- GaAlS₃ (Cmc2₁, orthorhombic), two-dimensional structure, 2-layer-thick film: r²SCAN IP 6.9 eV
- Hf₂TiPd₂Ni₂Sb₄ (P1, triclinic), Cu_Ni center (site 1 of 2), 1/6 substitution: r²SCAN substitution energy E_sub 0.8 eV
- Co₂Cu₂In₂BiSb (Pm, monoclinic): DFT-LDA mean density of states in a window of roughly ±0.4 eV centred on E_F 0.565 states/eV per atom, mixing energy relative to CoCuInBi and CoCuInSb in the Pmn21 structure 8.322 meV/atom
- MoRuAl₄ (Cmmm, orthorhombic), (010) face, 16.9 Å slab: LDA (VWN) mean density of states in a window of roughly ±0.2 eV centred on E_F 0.635 states/eV per atom
- CuAu-type copper indium sulfide, Br_S center, 1/16 substitution: r²SCAN calculated widest DOS gap near the Fermi level E_F 0.215 eV, calculated gap between the highest occupied and lowest unoccupied levels 0.000 eV; vs expt.: undoped CuInS2 (I-42d): band gap 1.53 eV (bulk)
- Ti₄TaRu₃Al₂ (P4mm, tetragonal), Ru_Al⁰ center (next to 4 Al, 2 Ru and 8 Ti), 40 atoms/cell: r²SCAN mean radial shift ⟨Δr⟩ of the defect's first neighbours (negative if inward) -0.030 Å, displacement d_max of the most displaced host atom 0.056 Å
- VFe₂Pt₉ (P4/mmm, tetragonal), v_V⁰ center, 48 atoms/cell: GGA-PBEsol mean density of states in a window of roughly ±0.4 eV centred on E_F 1.069 states/eV per atom, spin polarization near the Fermi level -21.41 %, cell spin magnetic moment 36.66 Bohr magnetons, highest spin magnetic moment among all atomic sites 3.345 Bohr magnetons
- tetragonal Heusler FeRh₂Sn, (100) face, 6.1 Å slab: HSE (remark: doubtful: it includes the strain energy of another functional's geometry) surface energy 1.8 J/m2
- W4Mo2C3 (Cm), (010) surface, 13.5 Å film: r²SCAN surface energy 3.2 J/m2
- ZrSiC2 (P3m1), neutral Si vacancy, 36-atom cell, from the pure elements: r2SCAN+D3(BJ) energy of formation 6.6 eV
- dicalcium manganate (Ca₂MnO₄) (Pbam, orthorhombic), (010) face, 4.6 Å slab: GGA-PBEsol highest spin magnetic moment among all atomic sites 2.554 Bohr magnetons
- WSnS₂Se₂, two-dimensional structure: GGA-PBEsol mean density of states in a window of roughly ±0.4 eV centred on E_F 0.331 states/eV per atom